First-principles data

r²SCAN on r²SCAN+rVV10 geometries run on bare (0001)-oriented β-Si3N4 surface, C atom (bonded to 3 H and Pt; C-Pt 1.99 Å) of intact adsorbed Pt(MeCp)Me3, adsorbed at a surface density of 0.67 × 10¹⁴ per cm² (remark: the surface is metastable, as it has a lower form; partly dissociated, with a bond stretched by over 18%; at best metastable, as a reacted form is lower) finished: Bader charge on C in the ground state = -0.29 e, final-state Bader charge of C, including the core-hole charge = -1.14 e, number of electrons gained by the adsorbate on core-hole formation from Bader analysis, which overestimates the charge transfer = 0.21
r2SCAN run on 4H-SiC, Ir interstitial, 4H polytype, charge +1, atom: C with 2 Si at 1.77 to 1.85 Å and 1 Ir at 1.83 Å, 1.8 Å from the defect finished: ground-state Bader charge of C = -1.54 e, Bader charge difference Δq of C (defective minus pristine crystal) = 1.19 e
r²SCAN on r²SCAN+rVV10 geometries run on hydroxylated monoclinic ZrO2 (001) facet with 7.5 μ-OH groups per nm², C atom (in C6H17HfN2O; bonded to 2 H, N and C; one of 2 alike) of the adsorbed product of the step O-Hf(NEtMe)3* + H2O → O-Hf(NEtMe)2(OH)* + HNEtMe (earlier: Hf(NEtMe)4 binds at O-H and loses NEtMe as HNEtMe), adsorbed at a surface density of 0.93 × 10¹⁴ per cm² (remark: the product may have lower forms) finished: Bader charge on C in the ground state = 0.42 e, final-state Bader charge of C, including the core-hole charge = -0.71 e, number of electrons gained by the adsorbate on core-hole formation from Bader analysis, which overestimates the charge transfer = 0.12, full span of initial-state C 1s XPS shifts within the set of like atoms (highest − lowest) = 0.24 eV
r²SCAN on r²SCAN+rVV10 geometries run on dried amorphous SiO2, with strained, exposed Si and 1.4 free OH per nm², C atom (bonded to 3 H and C; 3.8 Å above the adsorbate-free surface's top heavy atom; one of 2 alike) of intact adsorbed SiH2(NEt2)2, coverage 0.69 per nm² (remark: one small patch, and a learned potential made the glass; the surface is metastable, as it has a lower form; at best metastable, as a reacted form is lower) finished: Bader charge on C in the ground state = -0.01 e, final-state Bader charge of C, including the core-hole charge = -1.11 e, number of electrons gained by the adsorbate on core-hole formation from Bader analysis, which overestimates the charge transfer = 0.06, full span of initial-state C 1s XPS shifts within the set of like atoms (highest − lowest) = 0.16 eV
r²SCAN on r²SCAN+rVV10 geometries run on clean Rh(111), C atom (in C8H13Pt; bonded to H, 2 C and Pt; one of 4 alike) of the adsorbed product of the step Pt(MeCp)Me3 → Pt(MeCp)Me2* + Me*, adsorbed at a surface density of 1.01 × 10¹⁴ per cm² (remark: the product may have lower forms) finished: Bader charge on C in the ground state = -0.10 e, full span of initial-state C 1s XPS shifts within the set of like atoms (highest − lowest) = 0.42 eV
r²SCAN on r²SCAN+rVV10 geometries run on (2×1)-reconstructed Si0.5Ge0.5(100) with each dimer atom capped by a single Cl, C atom (in C5H5; bonded to H and 2 C; one of 3 alike) of reacted MgCp2 (turned into C10H10ClMg (with Cl from the slab, on Cl and Si)), adsorbed at a surface density of 0.82 × 10¹⁴ per cm² (remark: one random arrangement of the alloy; other products may be lower; less sure, as electrons probably drifted into a level that the hole pulls down) finished: final-state Bader charge of C, including the core-hole charge = -1.20 e, number of electrons gained by the adsorbate on core-hole formation from Bader analysis, which overestimates the charge transfer = 0.29
r²SCAN on r²SCAN+rVV10 geometries run on bare β-Ga2O3(010), C atom (in C4H10AlO; bonded to 3 H and C; 3.2 Å above the adsorbate-free surface's top heavy atom) of reacted AlMe2(OiPr) (split into C4H10AlO (on Ga and O) and CH3 (on Ga)), coverage 0.73 per nm² (remark: the surface is metastable, as it has a lower form; other products may be lower) finished: Bader charge on C in the ground state = 0.01 e, final-state Bader charge of C, including the core-hole charge = -1.11 e, number of electrons gained by the adsorbate on core-hole formation from Bader analysis, which overestimates the charge transfer = 0.13
r²SCAN on r²SCAN+rVV10 geometries run on (2×2)-O_fcc/Ir(111) at θ_O = 0.25, C atom (bonded to O and Co, and to Ir of the surface; one of 2 alike) of intact adsorbed dicobalt hexacarbonyl tert-butylacetylene, adsorbed at a surface density of 0.98 × 10¹⁴ per cm² (remark: at best metastable, as a reacted form is lower) finished: Bader charge on C in the ground state = 0.87 e, final-state Bader charge of C, including the core-hole charge = 0.17 e, number of electrons gained by the adsorbate on core-hole formation from Bader analysis, which overestimates the charge transfer = 1.01, full span of initial-state C 1s XPS shifts within the set of like atoms (highest − lowest) = 0.08 eV
r²SCAN on r²SCAN+rVV10 geometries run on bare TiN(100) surface, C atom (in C2H5; bonded to 2 H and C, and to Ti of the surface) of the adsorbed product of the step AlEt3 → AlEt2* + Et*, adsorbed at a surface density of 0.86 × 10¹⁴ per cm² (remark: the product may have lower forms) finished: Bader charge on C in the ground state = -0.31 e, final-state Bader charge of C, including the core-hole charge = -1.12 e, number of electrons gained by the adsorbate on core-hole formation from Bader analysis, which overestimates the charge transfer = 0.56
r²SCAN on r²SCAN+rVV10 geometries run on clean Cu(111), C atom (bonded to 3 H and C) of intact adsorbed AlH3(NEtMe2), adsorbed at a surface density of 1.14 × 10¹⁴ per cm² (remark: at best metastable, as a reacted form is lower) finished: Bader charge on C in the ground state = 0.07 e
r2SCAN run on monoclinic HfO2(010) sandwiched between Pt(111) electrodes, added C atom (bonded to 3 Pt at 1.98 to 2.06 Å and 2 Hf at 2.38 to 2.66 Å; 1.3 Å outside the electrode's outer plane) at C on O's site (1.3 Å outside the electrode's outer plane) in a stack (remark: one small model of the interface; atoms move off their sites) finished: Bader charge on C in the ground state = -0.72 e
r²SCAN on r²SCAN+rVV10 geometries run on OH/H-terminated AlN(10-10) (one OH on each top-layer Al, one H on each top-layer N), C atom (bonded to 3 H and Ga; one of 3 alike) of intact adsorbed GaMe3, adsorbed at a surface density of 1.08 × 10¹⁴ per cm² (remark: the surface is metastable, as it has a lower form) finished: Bader charge on C in the ground state = -0.39 e, final-state Bader charge of C, including the core-hole charge = -1.22 e, number of electrons gained by the adsorbate on core-hole formation from Bader analysis, which overestimates the charge transfer = 0.08, full span of initial-state C 1s XPS shifts within the set of like atoms (highest − lowest) = 0.40 eV